Calculated properties

[r2SCAN] amorphous In-Ga-Zn-O (In:Ga:Zn = 2:3:1), O atom (bonded to 2 In and 1 Ga; 2.80 Å from the defect) at an O vacancy (charge +2; the missing O was bonded to 2 Ga and 1 Zn; nearest metals Zn at 2.2 Å, In at 2.5 Å, Ga at 2.7 Å, Ga at 3.0 Å and Zn at 3.2 Å) (remark: not checked against measurements; a learned potential made the glass; without the cell's charged background, about 0.2 eV higher per unit of positive charge; with the core hole its sign may differ): initial-state O 1s core-level binding energy shift relative to the O average in the defect-free film = 0.08 eV, initial-state O 1s core-level shift (CLS) from the same atom's binding energy in the pristine structure = -0.21 eV
[PBEsol] perovskite SrTiO3:Ba (4 Ba_Sr per 8 f.u.), one quasi-random cell, (111) film clamped to the lattice of SrRuO3, space group Cc, pseudocubic axes a ≤ b ≤ c (remark: not checked against measurements; for one orientation of the dopants; omits the quantum motion that keeps real SrTiO3 non-polar; includes local shifts around the defects): mean Ti polar displacement ⟨ua⟩ = 0.065 Å, b component of the average Ti polar displacement = 0.065 Å, polar displacement parallel to c averaged over titanium sites = 0.069 Å
[r2SCAN+rVV10] α-cristobalite SiO2(101) with 4.9 single silanols per nm², reaction B-O-H* + SiCl4 → B-O-SiCl3* + HCl (next cycle's ligand exchange; following O-H* + BCl3 → O-BCl2* + HCl and then O-BCl2* + H2O → O-BCl(OH)* + HCl and then O-BCl(OH)* + H2O → O-B(OH)2* + HCl; the grafted B is bonded to one O of the surface), 1.63 nm² cell: ε_HOMO of the starting slab relative to the vacuum level = -8.05 eV, vacuum-referenced LUMO level of the slab prior to the reaction = -1.42 eV, top of the slab's occupied states referenced to vacuum after the step once any gaseous product has left = -7.83 eV, E_LUMO of the reacted slab vs. vacuum (any gas-phase product removed) = -1.30 eV
[PBEsol] Al3Sc [Pm-3m, No. 221], palladium atoms randomly occupying aluminum lattice sites, Al-site fraction 4%, overall site fraction 2.9/100: root-mean-square displacement of atoms from their ideal lattice positions = 0.05 Å, largest eigenvalue of the strain tensor relative to the volume-matched perfect crystal, in any cell, accurate to within 2 points = 0.4 %
[HSE06 on r2SCAN geometries] Si [Fd-3m], Rh on Si's site at the perfect 60° dislocation, Burgers vector 1/2⟨110⟩, line along ⟨110⟩, glide plane (111), core structure: glide set, with a 5/7 ring and its core atoms paired along the line, one defect per 15.4 Å of line (remark: not checked against measurements): equilibrium charge state q at the dislocation core for EF = E_VBM + Eg/2 = -1 e, thermodynamically stable defect charge state in bulk, midgap Fermi level = 1 e, ε(0/-1) − E_VBM,bulk at the core = 0.53 eV, ε(+1/0) − E_VBM in the bulk = 0.59 eV, ε(0/-1) − E_VBM in the bulk = 0.88 eV
[PBEsol ΔSCF on r2SCAN+rVV10 geometries] bare, unpassivated (0001) surface of the α polymorph of Al2O3, Si atom (in Cl2Si; bonded to 2 Cl, and to 3 O of the surface) of the adsorbed product of the step SiCl3* → SiCl2* + Cl* (earlier: Si2Cl6 dissociates at its bond to SiCl3; SiCl3 = trichlorosilyl), adsorption density 0.73 nm⁻² (remark: not checked against measurements; the product may have lower forms; less sure, as electrons probably drifted into a level that the hole pulls down): Si 2p3/2 BE shift (reference: Si attached to Si and 3 Cl in Si2Cl6 vapor) = -0.44 eV
[DLPNO-CCSD(T)/CBS//B3LYP-D4 plus ωB97M-V/SMD solvation] Al-P bond oxidation in an aqueous medium with H2O2 as the oxidizing agent (AlP represented by an Al(OH)2(H2O)-PH2 cluster), 3 extra explicit H2O, [etchant] = 1 M, multistep oxidation pathway (remark: this method missed its lab check; includes the metal's uptake of water; the metal may hold too few waters): IM3 free energy (ΔG) measured from the separate reactants at 25 °C with a new group other than water attached to the metal before bond cleavage = -41.4 kJ mol⁻¹, Gibbs energy of the fourth transition state relative to the separated reactants (P-O forms, Al-P breaks, O-O breaks and H transfer, 25 °C) = 18.9 kJ/mol, product-complex free energy at 25 °C, referenced to the free reactants = -427.1 kJ mol⁻¹
[r2SCAN+rVV10] slab of Ge(111) whose top-layer atoms are each capped with one H, etch step (*Ge)2GeF2 + HF(g) + H2O(g) → (*Ge)GeF3 + *GeH + H2O(g) (HF breaking the Ge-Ge back bond, with H2O as the proton's relay; once the site has reacted with 1 HF), 1.25 nm² supercell: Ge-F distance at the transition state (a bond that the reaction forms) = 1.80 Å, O-H distance at the transition state (a bond that the reaction forms) = 0.97 Å, Ge-H distance at the transition state (a bond that the reaction forms) = 1.76 Å, fluorine–hydrogen separation in the transition state for the bond that breaks = 1.95 Å, oxygen–hydrogen separation in the transition state for the bond that breaks = 1.36 Å, scissile Ge–Ge bond length in the transition-state geometry = 3.18 Å